Computed values

SnGeSb4Te8 (No. 12), isolated sheet, 1 layer | r²SCAN (remark: doubtful: it includes the strain energy of another functional's geometry) | E_form: -0.12 eV/atom
Ag5Zn2Ga4 (No. 12), (1 1 0) slab, 9.0 Å film | BEEF-vdW (remark: doubtful: it includes the strain energy of another functional's geometry) | specific surface energy: 0.62 J m⁻²
Ag12InSn3 (No. 123), neutral missing Ag atom (v_Ag) (site 3 of 5), 32-atom cell, from the pure elements | GGA-PBEsol | E_form: 0.69 eV
KLa2TaO6 (No. 146), W-on-Ta substitution (W_Ta), 1 in 4 | r²SCAN | net spin magnetic moment per cell: 1 μ_B | largest local spin magnetic moment μ_spin: 0.435 μ_B
α-cristobalite GeO2 (No. 92), (0 0 1) slab, 7.2 Å film | r²SCAN | specific surface energy: 1.69 J m⁻²
Fe3CoNi3 (No. 160), (11-20) slab, 6.2 Å film | MEAM (force field) | specific surface energy: 2.15 J m⁻²
Pd3AuZn4 (No. 123), (1 1 0) slab, 10.2 Å film | r²SCAN | E_vac − EF: 4.61 eV
PtPdTe3S, isolated sheet | r2SCAN+rVV10 | a-axis length: 3.919 angstrom | thickness between the outermost atoms: 7.927 angstrom
Mg2Y3Au3Zn (Amm2), (010) surface, 13.0 Å film | BEEF-vdW | E_vac − EF: 3.54 eV
SrLa2SnO6 (No. 14) | N12 | calculated bandgap: 2.03 eV
Pb3Ti2SnO9 (No. 25), neutral missing Ti atom (v_Ti), 30-atom cell | HSE | calculated maximum gap around the Fermi energy: 2.111 eV | calculated occupied-unoccupied gap: 0.382 eV
GdCuGe (No. 194) | GGA-PBEsol (remark: without LO-TO splitting) | top zone-centre optical mode: 240 cm⁻¹